Calculated properties

Within HSE06, the tin–gold complex (SnSi–AuSi) in Si-I (charge +1, spin 1, about C3v symmetry, nucleus: Si with 4 Si at 2.34 to 2.36 Å, 3.91 Å from the atom with the most spin, mean of 6 alike) (remark: the ground state is unsure; the isotropic part lacks core polarization) is found to have an A_iso(²⁹Si) of -2.77 MHz and an axial spin-dipolar term b of the ²⁹Si A-tensor (A∥ = a_iso + 2b) of -2.05 MHz. A native silicon interstitial (Si_i) in 4H-SiC [P63mc] (4H polytype, charge +1, spin 1/2, about C1 symmetry, nucleus: Si with 4 C at 1.82 to 2.02 Å and 1 Si at 2.36 Å, with the most spin) was studied in HSE06 (remark: this charge is never the stable one; probably depends on the cell's size; sensitive to the k-mesh; rough, as it's sensitive to the k-mesh; the isotropic part lacks core polarization), where its A_iso(²⁹Si) equals -27.5 MHz and its axial spin-dipolar term b of the ²⁹Si A-tensor (A∥ = a_iso + 2b) equals -5.91 MHz. The titanium–carbon complex (TiSi–CSi) in β-Si3N4 [P63/m] (charge +1, spin 1/2, about C1 symmetry, nucleus: Si with 4 N at 1.72 to 1.73 Å, 1.72 Å from the atom with the most spin, the higher in isotropic coupling's size of 2 such) was studied in HSE06 (remark: the isotropic part lacks core polarization), where its A_iso(²⁹Si) equals 32.0 MHz and its axial spin-dipolar term b of the ²⁹Si A-tensor (A∥ = a_iso + 2b) equals 0.55 MHz. Within PBEsol on HSE06 geometries, a manganese dopant on a silicon site (MnSi) in zinc-blende SiGe [F-43m] (an ordered alloy, charge +1, spin 1, about Td symmetry, nucleus: Si with 4 Ge at 2.40 Å, 6.8 Å from the atom with the most spin, mean of 12 alike) (remark: may be spin-contaminated; the isotropic part lacks core polarization) is found to have an A_iso(²⁹Si) of -0.48 MHz and an axial spin-dipolar term b of the ²⁹Si A-tensor (A∥ = a_iso + 2b) of 0.15 MHz. Within r2SCAN on HSE06 geometries, a copper dopant on a hafnium site (CuHf) in hafnon (HfSiO4) (charge -2, spin 1/2, about C2v symmetry, nucleus: Si with 4 O at 1.61 to 1.64 Å, 3.58 Å from the atom with the most spin, mean of 2 alike) (remark: the isotropic part lacks core polarization) is found to have an A_iso(²⁹Si) of -6.72 MHz and an axial spin-dipolar term b of the ²⁹Si A-tensor (A∥ = a_iso + 2b) of -1.04 MHz. The zirconium–gallium complex (ZrSi–GaSi) in quartz (SiO2) [P3221] (charge 0, spin 1/2, about C1 symmetry, nucleus: Si with 4 O at 1.60 to 1.62 Å, 4.84 Å from the atom with the most spin) was studied in DD-PBE0 on HSE06 geometries (remark: HSE06, which gave the structure, may spread the hole too far; the isotropic part lacks core polarization), where its A_iso(²⁹Si) equals 0.47 MHz and its axial spin-dipolar term b of the ²⁹Si A-tensor (A∥ = a_iso + 2b) equals -0.13 MHz.